DFT results

## hydroxylated monoclinic HfO2(-111), with 2.3 terminal OH and 2.3 bridging OH per nm², O atom (in C5CrO5; bonded to C; O-C 1.14 Å; one of 2 alike) of the adsorbed product of the step Cr(CO)6 → Cr(CO)5* + CO, coverage 0.76 per nm²
r2SCAN ΔSCF on r2SCAN+rVV10 geometries results
remark: its lab check passed, but had no case like this; the product may have lower forms; less sure, as electrons probably drifted into a level that the hole pulls down
core-level O 1s binding energy (from the vacuum level of the adsorbate-free surface, calibrated to one measured line): 538.86 eV
core-level O 1s binding-energy shift (relative to the substrate's own line): 3.65 eV
final-state (screening) part of the O 1s shift (relative to the substrate's own line): 0.82 eV

## α-quartz SiO2(0001) with 9.7 geminal silanols per nm², surface O atom (bonded to H and Si, and to Si of the adsorbate; donating an H bond to O; 0.1 Å below the adsorbate-free surface's top heavy atom) beside intact adsorbed SiH2, coverage 0.70 per nm²
PBEsol ΔSCF on r2SCAN+rVV10 geometries results
remark: its lab check passed, but had no case like this
core-level O 1s binding energy (from the vacuum level of the adsorbate-free surface, calibrated to one measured line): 539.04 eV
core-level O 1s binding-energy shift (relative to the substrate's own line): 1.06 eV